Crystal, System, Functional, Remark, Log10 of the uptake rate on Mo(110) over that on chlorinated cristobalite (250 °C)
bare Mo(110) versus α-cristobalite SiO2(101) with 4.9 Cl per nm², "initial uptake of MoCl5 with no inhibitor, at 10 Pa precursor", transition-state theory on rev-vdW-DF2//r²SCAN+rVV10 (no better than guessing on published processes), "this method missed its lab check on sticking probabilities; first steps on ideal surfaces, not a film's selectivity; this approach missed its lab check on selectivity; uptake on Mo(110) may be too high", 16.0